DFT results

[DD-RSH-CAM] Li2TaNbO6 [R3], Ta vacancy: (2+/3+) defect level above the top of the valence band = 1.30 eV, (2+/3+) defect level below the bottom of the conduction band = 5.01 eV, (-/0) defect level above the top of the valence band = 2.99 eV, (-/0) defect level below the bottom of the conduction band = 3.32 eV, (5-/-) defect level above the top of the valence band = 3.12 eV, (5-/-) defect level below the bottom of the conduction band = 3.19 eV
[DD-RSH-CAM] CsCdBr3 [P63/mmc], Br vacancy: (-/+) defect level above the top of the valence band = 4.07 eV, (-/+) defect level below the bottom of the conduction band = 1.67 eV
[DD-RSH-CAM] Bi3B5O12 [No. 62], Va_O, Wyckoff site 4c, atomic coordinates 0.34, 0.25, 0.15: (0/2+) defect level above the top of the valence band = 3.31 eV, (0/2+) defect level below the bottom of the conduction band = 2.60 eV, (-/0) defect level above the top of the valence band = 4.69 eV, (-/0) defect level below the bottom of the conduction band = 1.22 eV, (2-/-) defect level above the top of the valence band = 4.72 eV, (2-/-) defect level below the bottom of the conduction band = 1.19 eV
[DD-RSH-CAM] Sc2SeS2 [No. 71], Se_i (remark: further charges may be stable): (3+/4+) defect level above the top of the valence band = 0.24 eV, (3+/4+) defect level below the bottom of the conduction band = 2.21 eV, (2+/3+) defect level above the top of the valence band = 0.41 eV, (2+/3+) defect level below the bottom of the conduction band = 2.05 eV, (0/2+) defect level above the top of the valence band = 0.43 eV, (0/2+) defect level below the bottom of the conduction band = 2.02 eV